{"formula": "Mo16Ru19Ir18Zn27", "sg": "#115", "xc": "DFT (r2SCAN)", "E_f [eV/atom]": -0.13}
{"formula": "Pb10Ir6O27 (0001) surface", "sg": "#160", "xc": "DFT (r2SCAN)", "surface energy σ [J/m^2]": 0.85}
{"formula": "GaAl2BO6", "sg": "#62", "xc": "hybrid DFT (HSE06)", "net magnetization [μB/atom]": 0.00}
{"formula": "ZrTaIr2GeSb", "sg": "#115", "xc": "DFT (r2SCAN)", "net magnetization [μB/atom]": 0.00}
{"formula": "GaTi2VO8", "sg": "Pc", "xc": "r²SCAN+rVV10", "density ρ [g/cc]": 4.81, "E_hull (compound itself excluded from the hull) [meV atom⁻¹]": 15, "E_coh [eV/atom]": 6.24}
{"formula": "Ta4NbC5", "sg": "#164", "xc": "DFT (r2SCAN)", "cell volume per atom [Å3/atom]": 11.1}
{"formula": "Pd8Zr33N30", "sg": "I4/mmm", "xc": "DFT (r2SCAN)", "E_f [eV/atom]": -1.71}
{"formula": "Li2LaOs2O7", "sg": "Cmc21", "xc": "DFT (r2SCAN)", "bulk elastic modulus [GPa]": 131}